SCAN predicts that La₄GeP in P4/mmm has a computed band gap of 0.0 eV.

LDA predicts that TiCuSiP in P4/nmm has a volume of 13 Å³ per atom.

PBEsol predicts that RbInS₂ in R3̄m has a lowest optical phonon at the zone centre (negative if imaginary) of 70.07 cm⁻¹, a mean electronic relative permittivity of 5.704, a long-wavelength refractive index (mean over directions) of 2.388 and a birefringence (extraordinary less ordinary index) of -0.294.

PET-OMat-S+D3(BJ) (machine-learned potential) predicts that ordered BCl₁.₅I₁.₅ in Pm has a volume of 34 Å³ per atom.

r²SCAN predicts that VTaGe₄ in C2/m has an energy of formation of -0.1 eV per atom.

r²SCAN predicts that LaHfN₂I in P2₁/m (at a pressure of 2 GPa) has a computed smallest direct gap of 2.328 eV.

HSE06 predicts that w-InN (sheared by +4.5% between the [11̄00] and [0001] axes) has a computed band gap of 0.6 eV. Experimentally, unstrained InN (wurtzite, P63mc) has a band gap of 0.7 eV (298 K, approximate).

PBEsol gives Sr₂MnSO₆ in Fm3̄m (remark: not the ground state) an energy of formation of -2.0 eV per atom.

r²SCAN gives ordered Ca₂NCl₀.₅I₀.₅ in R3̄m (biaxially strained by +2.4% in the (112̄0) plane) a lowest optical phonon at the zone centre (negative if imaginary) of 56.73 cm⁻¹.

HISS predicts that ZrMo₂N₃ in P4/nmm has a density of states within about 0.4 eV of the Fermi level of 0.392 states/eV per atom.

r2SCAN50 gives Cs₂AgAuTe₂ in P6̄m2 (uniaxial strain ε = -0.5% along [0001]) a computed band gap of 2.7 eV.

MACE-MPA-0 (machine-learned potential) predicts that CoNi₅ in P4/mmm has a bulk modulus of 218 GPa.